{"formula": "indium zinc oxide (amorphous, 1 In per 5 Zn)", "case": "O atom (bonded to 1 In and 3 Zn; 3.31 Å from the defect) at an O vacancy holding two H (charge +2; as one H on metal and a hydroxyl; the missing O was bonded to 3 In; nearest metals In at 2.1 Å, In at 2.2 Å, In at 2.9 Å, Zn at 3.5 Å and In at 3.6 Å)", "xc": "HSE06 on r²SCAN geometries", "remark": "such values missed their lab check; a learned potential made the glass", "quadrupole coupling C_Q of ¹⁷O [MHz]": 3.60}
{"formula": "InGaZnO4 with an amorphous structure", "case": "O atom (bonded to 2 In, 1 Ga and 1 Zn; 3.02 Å from the defect) at an O vacancy (charge +2; the missing O was bonded to 1 In, 2 Ga and 1 Zn; nearest metals In at 2.3 Å, Zn at 2.3 Å, Ga at 2.4 Å, Ga at 2.7 Å and Ga at 2.9 Å)", "xc": "HSE06 on r²SCAN geometries", "remark": "such values missed their lab check; a learned potential made the glass; includes a lasting rearrangement of the glass", "quadrupole coupling C_Q of ¹⁷O [MHz]": -1.99}
{"formula": "In-Ga-Zn oxide (amorphous, 2:1:1 metal atomic ratio)", "case": "O atom (bonded to 1 In, 1 Ga and 1 Zn; to 1 In, 1 Ga and 2 Zn without the defect; 2.57 Å from the defect) at an O vacancy holding one H (charge -1; as H on metal; the missing O was bonded to 2 In and 2 Zn; nearest metals Zn at 1.5 Å, In at 2.1 Å, In at 2.2 Å, Zn at 2.4 Å and In at 3.4 Å)", "xc": "r²SCAN", "remark": "such values missed their lab check; a learned potential made the glass; it may ionize in a larger cell; metals trap two of the electrons, and in HSE06 such forms are almost never as stable as charge +1", "quadrupole coupling C_Q of ¹⁷O [MHz]": 5.69, "field-gradient asymmetry η": 0.17}
{"formula": "In-Ga-Zn oxide (amorphous, 4:1:1 metal atomic ratio)", "case": "O atom (bonded to 1 In and 2 Ga; 3.39 Å from the defect) at an O vacancy (charge 0; the missing O was bonded to 3 In and 1 Zn; nearest metals In at 1.9 Å, In at 2.0 Å, In at 2.4 Å, Zn at 2.7 Å and Ga at 3.6 Å)", "xc": "LAK on r²SCAN geometries", "remark": "such values missed their lab check; a learned potential made the glass; it may ionize in a larger cell", "quadrupole coupling C_Q of ¹⁷O [MHz]": 4.16}
{"formula": "In-Ga-Zn oxide (amorphous, 3:1:2 metal atomic ratio)", "case": "O atom (bonded to 2 In, 1 Ga and 1 Zn; 2.68 Å from the defect) at interstitial H (charge -1; as H on metal; nearest metals Zn at 1.8 Å, In at 1.9 Å, Zn at 2.5 Å, In at 2.7 Å and Ga at 3.3 Å)", "xc": "HSE06 on r²SCAN geometries", "remark": "such values missed their lab check; a learned potential made the glass; usually not the lowest form at this charge; includes a lasting rearrangement of the glass", "quadrupole coupling C_Q of ¹⁷O [MHz]": -2.96}
{"formula": "amorphous In-Ga-Zn oxide (In:Ga:Zn = 1:3:2)", "case": "O atom (bonded to 2 Ga and 2 Zn; 3.18 Å from the defect) at interstitial H (charge -1; as H on metal; nearest metals Zn at 1.6 Å, Ga at 1.8 Å, Zn at 2.8 Å, Zn at 2.9 Å and Ga at 2.9 Å)", "xc": "LAK on r²SCAN geometries", "remark": "such values missed their lab check; a learned potential made the glass; usually not the lowest form at this charge", "quadrupole coupling C_Q of ¹⁷O [MHz]": -2.28}
{"formula": "In2O3 with an amorphous structure", "case": "O atom (neighbours In at 2.13 Å (which has 5 O), In at 2.24 Å (5 O), In at 2.29 Å (5 O), In at 2.52 Å (6 O); 2.71 Å from the defect) at an O vacancy (charge +2; the missing O was bonded to 3 In; nearest metals In at 2.2 Å, In at 2.4 Å, In at 2.6 Å, In at 3.2 Å and In at 3.6 Å)", "xc": "HSE06 on r²SCAN geometries", "remark": "such values missed their lab check; a learned potential made the glass", "quadrupole coupling C_Q of ¹⁷O [MHz]": -3.60, "field-gradient asymmetry η": 0.82}
{"formula": "In-Ga-Zn oxide (amorphous, 1:1:2 metal atomic ratio)", "case": "O atom (bonded to 1 Ga and 3 Zn at 1.87 to 2.21 Å), defect-free, quenched sample 3", "xc": "LAK on r²SCAN geometries", "remark": "such values missed their lab check; a learned potential made the glass", "quadrupole coupling C_Q of ¹⁷O [MHz]": -4.34}
{"formula": "In-Ga-Zn oxide (amorphous, 4:2:3 metal atomic ratio)", "case": "O atom (bonded to 1 In, 1 Ga and 1 Zn; 2.63 Å from the defect) at an O vacancy holding one H (charge +1; as H on metal; the missing O was bonded to 3 In; nearest metals In at 2.0 Å, In at 2.2 Å, In at 2.2 Å, Ga at 3.0 Å and Zn at 3.1 Å)", "xc": "LAK on r²SCAN geometries", "remark": "such values missed their lab check; a learned potential made the glass; the sign means little, as η is near 1", "quadrupole coupling C_Q of ¹⁷O [MHz]": -5.13}